Calculations on randomly distributed Ag_Ru substitutional defects in hexagonal Ru (ruthenium) (P6₃/mmc) (3.1 per 100 lattice sites) with r2SCAN on PBEsol geometries yield a density of states at the Fermi level of 0.82 states/(eV atom).
With r²SCAN, we obtain for W on B's site in Al7BN8 (Cm) (an ordered alloy) a nearest-neighbor W-N distance (charge state +3) of 1.88 Å, a W dopant offset from the lattice site at q = +3 of 0.14 Å, a nearest-neighbor W-N distance (charge state +2) of 1.91 Å, a W dopant offset from the lattice site at q = +2 of 0.22 Å, a nearest-neighbor W-N distance (charge state +1) of 1.99 Å and a W dopant offset from the lattice site at q = +1 of 0.28 Å.
Calculations on cleavage on the (111) plane of GaAs (F-43m) (cut between atomic planes 2.46 Å apart, with Ga outermost on one side and As on the other) with PBEsol on rescaled r2SCAN geometries (remark: not checked against measurements) yield a critical stress σ_c for rigid cleavage, estimated at the r²SCAN peak-stress opening of 16.1 GPa.
Calculations on an N atom (bonded to 2 C and Al) of intact adsorbed Al(NMe2)3 on OH-terminated amorphous HfO₂ (6.7 OH nm⁻²) (coverage 0.84 per nm²) with r2SCAN on r2SCAN+rVV10 geometries (remark: one small patch, and a learned potential made the glass; at best metastable, as a reacted form is lower) yield a ground-state partial charge on N from Bader analysis of -1.47 e, a final-state Bader charge of N, including the core-hole charge of -1.30 e and an adsorbate's uptake of Bader electrons in response to core ionisation (overstates the charge transfer) of 0.12.
Calculations on an α-In₂Se₃-type monolayer of Al₂SeTe₂ (Se-Al-Te-Al-Te from the bottom) (the polar form is the one with its fourfold metal below, in a form that is polar, but stacked as AbBaC, on the polar form's lattice) with r2SCAN+rVV10 (remark: not checked against measurements) yield an energy measured from that of the polar configuration of -9.44 meV per 5-atom cell.
With HSE, we obtain for Pd in an interstitial position in rhombohedral yttrium oxyfluoride (remark: a lower state may be missing; less sure for a partly filled d or f shell; a charge may not be stable; the carriers may be the host's own; the host's gap may be too narrow; this method missed its lab check) a (4+/3+) thermodynamic transition level above the valence band edge of 1.07 eV and a (4+/3+) thermodynamic transition level below the conduction band edge of 5.57 eV.
Calculations on Ag on the Si site in β-silicon carbide (in its lowest form at each charge) with r²SCAN (remark: not checked against measurements) yield a ΔV_rel (q = +1, E_F = E_V) of 8.1 Å³, a relaxation volume in charge state +1 with the Fermi level at the conduction band minimum of 7.6 Å³, a linear strain dependence of the formation energy under in-plane biaxial tension on (001), defect charge +1, Fermi level pinned at the valence band edge of -155 meV/%, a strain derivative of the defect formation energy for uniaxial stress along [110] (tensile strain positive), charge state +1, E_F at the VBM, minimum over defect orientations of -105 meV/% and a strain coefficient of the formation energy (tension positive) for uniaxial loading along [110] with free lateral relaxation, most positive over orientations, charge +1, Fermi level at E_V of -59 meV/%.
With HSE, we obtain for As on Si's site next to Pt on Si's site in diamond cubic Si (Fd-3m) (in its lowest form at each charge) an algebraically smallest eigenvalue of P_ij, the elastic dipole tensor, in the 0 charge state (positive if the crystal expands) of -8.1 eV, a middle principal value of the elastic dipole tensor P_ij at q = 0 (positive = expands the crystal) of -0.6 eV and a highest principal component of the elastic dipole tensor, P_max (charge state 0, positive for expansion of the host) of 9.3 eV.
Calculations on a free-standing 2 nm diameter [110] nanowire of WSi2 (I4/mmm) (106 atoms per repeat, as W36Si70, 300 K, current along the wire) with PBEsol on rescaled r2SCAN geometries (remark: not checked against measurements) yield a ballistic conductance G_b of 9.30 G₀, a conductance per unit cross-section in the ballistic limit of 0.231 ×10¹⁵ S/m², a ballistic conductance per area normalized to the bulk value of 1.68 and a conductivity normalised by its bulk value at the same constant τ of 0.488.
With harmonic transition-state theory on r2SCAN+rVV10//rev-vdW-DF2, we obtain for the reaction SiH4* + Cl* → SiH3* + HCl* on Si-terminated Mo3Si(110) precovered with 8.9 Cl per nm² (1.35 nm² cell) (remark: the same calculation in rev-vdW-DF2 missed its lab check on clean surfaces' barriers; the layer rearranges into a higher form than its reference, and a lower one may exist) a log10 of the forward rate constant in s⁻¹ at 200 °C, per site at unit coverages of -12.6, a log10 of the forward rate constant in s⁻¹ at 300 °C, per site at unit coverages of -8.6, a log10 of the forward rate constant in s⁻¹ at 400 °C, per site at unit coverages of -5.8 and a log10 of the backward rate constant in site⁻¹ s⁻¹ at 300 °C and unit coverages of -3.9.
Calculations on the gas-phase silylation ReCl5 + SiH4 → Re(SiH3)Cl4 + HCl with transition-state theory with Eckart tunneling on CCSD(T)//ωB97X-D3(BJ) (remark: not checked against measurements; strong spin-orbit coupling is left out; its basis overbinds saddles with such heavy atoms, so the barrier is probably too low) yield a log10 k_HPL at 100 °C (k in cm³/molecule/s) of -25.8, a log10 k_HPL at 200 °C (k in cm³/molecule/s) of -23.0, a log10 k_HPL at 300 °C (k in cm³/molecule/s) of -21.1 and a log10 k_HPL at 400 °C (k in cm³/molecule/s) of -19.8.
With rev-vdW-DF2, we obtain for F diffusing outward at the Mo(100) surface (1.3 F atoms/nm², from its most stable site up to 2.15 Å deep to that on the surface) (remark: not checked against measurements) an energy barrier for the entire pathway, neglecting zero-point vibrational energy of 0.30 eV, a ΔZPE‡ of 0.02 eV and a pre-exponential factor at 300 °C of 1.5e+12 s⁻¹.